First-principles data

According to DFT-r2SCAN, the Ni-doped (11-24)[1-100] symmetric tilt GB in hcp Ru (one solute per 0.65 nm² of GB, occupying the most loosely packed Ru site) (remark: this method missed its lab check) has a segregation energy from a substitutional site in bulk Ru (negative if bound) of -0.24 eV.